First-principles data

Hf2Cu2GeSiBiSb (space group I2_12_12_1) | r2SCAN+SOC (remark: doubtful: it includes the strain energy of another functional's geometry) | heat of formation -0.2 eV per atom
NiIrSe4 (space group C2/m) | HSE06+D3(BJ) (remark: doubtful: it includes the strain energy of another functional's geometry) | heat of formation -0.4 eV per atom
LiCu4Zn4 (space group I4/mmm) | HSE06 | heat of formation -0.1 eV per atom
VPd6Cu2 (space group C2/m) | PBEsol | heat of formation -0.2 eV per atom
Ga2Ag8Sb (space group C2/m) | MACE-MPA-0 (machine-learned potential) | heat of formation 0.0 eV per atom
Ba6Zn2HgIn3 (space group Immm) | SCAN+rVV10 (remark: doubtful: it includes the strain energy of another functional's geometry) | heat of formation -0.5 eV per atom
Cu3Sr2S5 (space group Immm) | PBEsol | heat of formation -0.9 eV per atom
Si2CGe (space group Fmm2) | PET-OMat-S (machine-learned potential) | heat of formation 0.4 eV per atom
CdZnLa4As8 (space group I-42m) | r2SCAN-L (remark: doubtful: it includes the strain energy of another functional's geometry) | heat of formation -1.0 eV per atom
Ga4Ge4Te3S (space group Pm) | r2SCAN+D3(BJ) | heat of formation -0.3 eV per atom
BiHf2Sc2As (space group Imma) | PBEsol | heat of formation -0.6 eV per atom
Fe6AlGa2B6 (space group C2/m) | PBEsol | heat of formation -0.4 eV per atom